First-principles data

According to ωB97M-V/SMD//B3LYP-D4, the aqueous oxidation of the Ge-Si bond of GeH2(SiH3)-SiH3 (a cluster model of SiGe) by HO2⁻ (2 further explicit waters, etchant at 1 mol/L, multistep oxidation) (remark: this method missed its lab check; the change with temperature is unreliable; ωB97M-V's barriers for Ge and SiGe are far above those from measured etch rates) has a ΔG‡(80 °C, largest rise from reactants or any earlier minimum) of 58.5 kJ mol⁻¹ and a log10 of the reaction rate per bond in 1/s from the Eyring equation at 80 °C with 1 M etchant of 4.2.
According to ωB97M-V/SMD//B3LYP-D4, the aqueous-phase hydrolysis of the Y-O linkage by H3O⁺ in the Y(OH)F(H2O)-OY(OH)2(H2O) cluster representing Y2O3 (3 additional explicit water molecules, 1 M etchant, hydrolysis) (remark: this method missed its lab check; the change with temperature is unreliable; the metal has fewer neighbors than in many solids, so may react far more easily than its film; the metal may hold too few waters; ωB97M-V's barriers on metals are below measured ones; forms with a further bridge, which can be much lower, were left out) has a ΔG‡(80 °C, largest rise from reactants or any earlier minimum) of 45.8 kJ mol⁻¹, a log10 of the reaction rate per bond in 1/s from the Eyring equation at 80 °C with 1 M etchant of 6.1, a ΔG‡(160 °C, largest rise from reactants or any earlier minimum) of 48.4 kJ mol⁻¹ and a log10 of the reaction rate per bond in 1/s from the Eyring equation at 160 °C with 1 M etchant of 7.1.
At the ωB97M-V/SMD//B3LYP-D4 level, the aqueous cleavage of the In-N bond of In(OH)2(H2O)-NHIn(OH)2(H2O) (a cluster model of InN) by HF2⁻ (3 further explicit waters, etchant at 1 mol/L, a path on which the metal first binds the new group) (remark: this method missed its lab check; the change with temperature is unreliable; the metal has fewer neighbors than in many solids, so may react far more easily than its film; the metal may hold too few waters; ωB97M-V's barriers on metals are below measured ones; forms with a further bridge, which can be much lower, were left out) shows a ΔG‡(80 °C, largest rise from reactants or any earlier minimum) of 75.0 kJ mol⁻¹ and a log10 of the reaction rate per bond in 1/s from the Eyring equation at 80 °C with 1 M etchant of 1.8.
According to ωB97M-V/SMD//B3LYP-D4, the rupture of the silicon-silicon bond in SiH(OSiH3)2-SiH3 (a molecular model of native oxide on Si) on attack by the HF2⁻ ion in water (associative pathway, 3 additional explicit waters, etchant concentration 1 mol/L) (remark: this method missed its lab check; the change with temperature is unreliable; rough, as its top isn't a saddle) has a ΔG‡(80 °C, largest rise from reactants or any earlier minimum) of 65.8 kJ mol⁻¹ and a log10 of the reaction rate per bond in 1/s from the Eyring equation at 80 °C with 1 M etchant of 3.1.